Computed values

r2SCAN+rVV10 run on orthorhombic Ru₂Ag₃As₅ (Cmc2₁) finished: magnetic moment per atom = 0.00 Bohr magnetons per atom